Calculated properties

[r²SCAN+rVV10 fit to orders] alpha-MnTe in P63/mmc, transition: Néel: MFA antiferromagnetic transition temperature T_N by energy-mapping analysis = 553 K, θCW (fit to energies of magnetic configurations) = -802 K, magnon band width W_mag (fit to spin configurations) = 63 meV, magnon velocity from energy mapping = 31.0 km s⁻¹; vs measured: Curie-Weiss temperature -690 K (hexagonal, polycrystal, magnetic susceptibility)
[DFT (PBE)] PrRhIn in P-62m, no spin: volume = 23.2 Å^3/atom
[DFT (r2SCAN)] LuMnNi4 in P63mc: ρ = 9.71 g cm⁻³, ΔE vs. competing phases = 26 meV/atom, E_coh = 4.70 eV atom⁻¹, density of states at the Fermi level = 0.89 per eV per atom
[DFT (r2SCAN)] Ta2WAu2 in I4/mmm, no spin: modulus of elasticity in shear = 89 GPa, Young's modulus E = 236 GPa
[hybrid DFT (HSE06)] Sr2RhTaO6 in I4/m: calculated smallest direct band-gap energy Eg,dir = 3.04 eV
[r²SCANh] trirutile-type Bi2MgO6: volume = 12.5 Å^3/atom
[DFT (r2SCAN)] Rb2NaAuO2 in I4/mmm: ρ = 4.98 g cm⁻³, E_coh = 3.01 eV atom⁻¹
[HSE06+D3] Bi2ZnTiO6 in Pm: calculated smallest direct band-gap energy Eg,dir = 3.54 eV, ρ = 7.81 g cm⁻³, ΔE vs. competing phases = 48 meV/atom
[DFT (r2SCAN)] Na5MnO4 in Pmn21: magnetic moment per atom = 0.00 μB per atom
[PBE against the same structure] KInO2 in I-42d, compare: structure: PBE energy relative to the lower-energy structure reported in the trial = 50 meV/atom
[DFT (PBE)] Na2LiPt3 in R-3m: volume = 17.8 Å^3/atom
[DFT (PBE)] Li3GdBr6 in C2/m: heat of formation = -1.68 eV atom⁻¹